DFT results

RhNi4La in No. 65, interstitial hydrogen atom (H_i)
functional: r²SCAN
net cell magnetic moment change ΔM for one added H atom: -0.44 μB
loss of net moment upon insertion of a single hydrogen atom: 0.44 μB

L12 Al3Sc, interstitial hydrogen atom (H_i)
functional: r²SCAN
E_bind (single H interstitial): -0.73 eV
volume change on inserting one H atom: 4.1 Å3
net cell magnetic moment change ΔM for one added H atom: 0.00 μB